tetragonal Pt$_{2}$CuAl in I4/mmm
functional: HSE06
density of states within about 0.2 eV of the Fermi energy: 0.183 states/eV per atom
mean Fermi velocity ⟨v$_{F}$⟩: 12.53 10⁵ m/s

orthorhombic Mg$_{3}$Rh$_{2}$Ir in Cmmm
functional: r²SCAN
density of states within about 0.2 eV of the Fermi energy: 0.626 states/eV per atom
direction-averaged Drude plasma frequency: 7.175 eV
direction-averaged ρλ: 7.879 10⁻¹⁶ Ω m²

CaAuSi in P-6m2, on the lattice of SrAuSi
functional: optPBE-vdW
density of states within about 0.2 eV of the Fermi energy: 0.480 states/eV per atom
mean Fermi velocity ⟨v$_{F}$⟩: 6.294 10⁵ m/s

orthorhombic VNb$_{2}$TaC$_{4}$ in Pmmm
functional: r²SCAN-L
density of states within about 0.2 eV of the Fermi energy: 0.433 states/eV per atom